Calculated properties

The recoil ejection of Si(CH3) from the surface of α-cristobalite SiO2(101) with 4.9 Si-CH3 per nm² (kick along the outward normal to the group Si(CH3) as a whole, which has 3 Si-O bonds to the surface and whose Si lies 2.42 Å below the highest atom, 1.63 nm² cell at 0 K, one trajectory after a recoil of 27.35 eV, the departing fragment being the kicked atoms with any ligands that hung on them, less any that have broken away) was studied in r2SCAN molecular dynamics, where its magnetization inside the outgoing fragment's atomic spheres at 4.89 fs equals 0.00 Bohr magnetons, its magnetization inside the outgoing fragment's atomic spheres at 9.84 fs equals 0.00 Bohr magnetons, its magnetization inside the outgoing fragment's atomic spheres at 15.82 fs equals 0.22 Bohr magnetons, its magnetization inside the outgoing fragment's atomic spheres at 23.05 fs equals 0.51 Bohr magnetons, its magnetization inside the outgoing fragment's atomic spheres at 31.38 fs equals 0.50 Bohr magnetons and its magnetization inside the outgoing fragment's atomic spheres at 220.41 fs equals 0.00 Bohr magnetons. Within r2SCAN molecular dynamics, the recoil ejection of Hf from the surface of fluorinated m-HfO₂(001) (7.6 bridging F nm⁻²) (kick 25° from the outward normal at a random open azimuth to the Hf atom, which has 4 Hf-O and 2 Hf-F bonds to the surface and lies 1.13 Å below the highest atom, 1.06 nm² cell at 0 K, one trajectory after a recoil of 30.67 eV, the departing fragment being the kicked atoms with any ligands that hung on them, less any that have broken away) (remark: may be off, as the trajectory didn't conserve energy well) is found to have a magnetization inside the outgoing fragment's atomic spheres at 93.23 fs of 0.00 Bohr magnetons, a magnetization inside the outgoing fragment's atomic spheres at 114.64 fs of 0.00 Bohr magnetons, a magnetization inside the outgoing fragment's atomic spheres at 135.53 fs of 0.00 Bohr magnetons, a magnetization inside the outgoing fragment's atomic spheres at 160.53 fs of 0.00 Bohr magnetons, a magnetization inside the outgoing fragment's atomic spheres at 192.58 fs of 0.00 Bohr magnetons and a magnetization inside the outgoing fragment's atomic spheres at 231.05 fs of 0.00 Bohr magnetons. Within r2SCAN molecular dynamics, the recoil ejection of InF from the surface of a-InGaZnO₄ dosed with 7.7 HF per nm², starting from the bare surface (kick along the outward normal to the group InF as a whole, which has 3 In-O and 2 In-F bonds to the surface and whose In lies 1.80 Å below the highest atom, 1.16 nm² cell at 0 K, one trajectory after a recoil of 8.361 eV, the departing fragment being the kicked atoms with any ligands that hung on them, less any that have broken away) (remark: may be off, as the trajectory didn't conserve energy well; a learned potential made the glass) is found to have a magnetization inside the outgoing fragment's atomic spheres at 238.3 fs of 0.00 Bohr magnetons, a magnetization inside the outgoing fragment's atomic spheres at 301.3 fs of 0.00 Bohr magnetons and a magnetization inside the outgoing fragment's atomic spheres at 395.8 fs of 0.00 Bohr magnetons. Within r2SCAN molecular dynamics, the recoil ejection of WH from the surface of initially bare W(110), then modified (added H: 4.7 per nm²) (kick along the outward normal to the group WH as a whole with ligands that it shared with its neighbours, which has 10 W-W, 1 W-H and 2 H-W bonds to the surface and whose W lies 1.11 Å below the highest atom, 0.85 nm² cell at 0 K, one trajectory after a recoil of 11.4 eV, the departing fragment being the kicked atoms with any ligands that hung on them, less any that have broken away) is found to have a magnetization inside the outgoing fragment's atomic spheres at 16.19 fs of 0.00 Bohr magnetons, a magnetization inside the outgoing fragment's atomic spheres at 31.59 fs of 1.35 Bohr magnetons, a magnetization inside the outgoing fragment's atomic spheres at 48.84 fs of 2.01 Bohr magnetons, a magnetization inside the outgoing fragment's atomic spheres at 70.84 fs of 2.74 Bohr magnetons, a magnetization inside the outgoing fragment's atomic spheres at 95.04 fs of 3.78 Bohr magnetons and a magnetization inside the outgoing fragment's atomic spheres at 125.43 fs of 4.13 Bohr magnetons. Within r2SCAN molecular dynamics, the recoil ejection of Cl from the surface of pristine Si(100) in the p(2×2) buckled-dimer reconstruction after an uptake of 6.8 HCl nm⁻² (kick along the outward normal to the Cl atom, which has 1 Cl-Si bond to the surface and is outermost, 1.18 nm² cell at 0 K, one trajectory after a recoil of 4.811 eV, the departing fragment being the kicked atoms with any ligands that hung on them, less any that have broken away) is found to have a magnetization inside the outgoing fragment's atomic spheres at 10.19 fs of 0.00 Bohr magnetons, a magnetization inside the outgoing fragment's atomic spheres at 22.07 fs of 0.00 Bohr magnetons, a magnetization inside the outgoing fragment's atomic spheres at 35.23 fs of 0.00 Bohr magnetons, a magnetization inside the outgoing fragment's atomic spheres at 57.23 fs of 0.00 Bohr magnetons, a magnetization inside the outgoing fragment's atomic spheres at 116.63 fs of 0.06 Bohr magnetons and a magnetization inside the outgoing fragment's atomic spheres at 233.23 fs of 0.08 Bohr magnetons. Within r2SCAN molecular dynamics, the recoil ejection of RuO from the surface of initially bare Ru(0001), then modified (added O: 1.3 per nm²) (kick along the outward normal to the group RuO as a whole with ligands that it shared with its neighbours, which has 9 Ru-Ru and 2 O-Ru bonds to the surface and whose Ru lies 1.09 Å below the highest atom, 0.76 nm² cell at 0 K, one trajectory after a recoil of 10.3 eV, the departing fragment being the kicked atoms with any ligands that hung on them, less any that have broken away) is found to have a magnetization inside the outgoing fragment's atomic spheres at 14.13 fs of 0.00 Bohr magnetons, a magnetization inside the outgoing fragment's atomic spheres at 28.37 fs of 2.02 Bohr magnetons, a magnetization inside the outgoing fragment's atomic spheres at 44.06 fs of 2.71 Bohr magnetons, a magnetization inside the outgoing fragment's atomic spheres at 64.56 fs of 3.00 Bohr magnetons, a magnetization inside the outgoing fragment's atomic spheres at 88.56 fs of 3.02 Bohr magnetons and a magnetization inside the outgoing fragment's atomic spheres at 115.56 fs of 3.39 Bohr magnetons. Within r2SCAN molecular dynamics, the recoil ejection of ZrF from the surface of m-ZrO₂(1̄11) surface, modified from bare by replacing O with 2 F (10.5 nm⁻²) (kick along the outward normal to the group ZrF as a whole with ligands that it shared with its neighbours, which has 3 Zr-O, 4 Zr-F and 1 F-Zr bonds to the surface and whose Zr lies 4.33 Å below the highest atom, 1.33 nm² cell at 0 K, one trajectory after a recoil of 19.78 eV, the departing fragment being the kicked atoms with any ligands that hung on them, less any that have broken away) (remark: may be off, as the trajectory didn't conserve energy well) is found to have a magnetization inside the outgoing fragment's atomic spheres at 84.69 fs of 0.00 Bohr magnetons, a magnetization inside the outgoing fragment's atomic spheres at 101.42 fs of 0.00 Bohr magnetons, a magnetization inside the outgoing fragment's atomic spheres at 123.56 fs of 0.00 Bohr magnetons, a magnetization inside the outgoing fragment's atomic spheres at 160.08 fs of 0.00 Bohr magnetons, a magnetization inside the outgoing fragment's atomic spheres at 193.18 fs of 0.00 Bohr magnetons and a magnetization inside the outgoing fragment's atomic spheres at 231.7 fs of 0.00 Bohr magnetons. The recoil ejection of SiF2 from the surface of reconstructed amorphous Si₃N₄ with NH₂ and NH, plus 6.9 HF per nm² (kick along the outward normal to the group SiF2 as a whole, which has 2 Si-N bonds to the surface and whose Si lies 3.41 Å below the highest atom, 1.16 nm² cell at 0 K, one trajectory after a recoil of 14.59 eV, the departing fragment being the kicked atoms with any ligands that hung on them, less any that have broken away) was studied in r2SCAN molecular dynamics (remark: a learned potential made the glass), where its magnetization inside the outgoing fragment's atomic spheres at 8.26 fs equals 0.00 Bohr magnetons, its magnetization inside the outgoing fragment's atomic spheres at 17.06 fs equals 0.00 Bohr magnetons, its magnetization inside the outgoing fragment's atomic spheres at 29.06 fs equals 0.00 Bohr magnetons, its magnetization inside the outgoing fragment's atomic spheres at 47.06 fs equals 0.00 Bohr magnetons, its magnetization inside the outgoing fragment's atomic spheres at 79.44 fs equals 0.46 Bohr magnetons and its magnetization inside the outgoing fragment's atomic spheres at 120.56 fs equals 0.45 Bohr magnetons.